Q: What does strained cells' stresses (r2SCAN+rVV10) give for trigonal Sb2Te3 (space group P-3m1, trigonal) (temperature: 600, bands: hse06, carriers: holes, doping: 19)?
A: The P-wave modulus M as provided to AMSET is 51 GPa.

Q: What does DFT (r2SCAN) give for Ca10Se3F16 (space group Pmm2)?
A: The cell volume per atom is 16 Å^3/atom.